Computed values

| crystal | case | functional | remark | log10 of the prefactor of the reaction from the adsorbed state in s⁻¹ at 250 °C | log10 of the forward rate constant from the adsorbed state (s⁻¹) at 250 °C |
|---|---|---|---|---|---|
| clean tungsten (110) surface | reaction [C2H5S]* + HfCl4 → Cl* + [C2H5S]HfCl3* at a full inhibitor layer of ethanethiol (bound by EtSH → C2H5S* + ½ H2; 6.1 per nm²), less one molecule per cell,, 1.48 nm² surface unit cell, gas-phase pressure of 10 Pa | transition-state theory on r2SCAN+rVV10 | not checked against measurements; from a constrained structure, not a true saddle; the top may be a constrained point on the way into the layer; with estimated vibrations | 11.6 | 7.8 |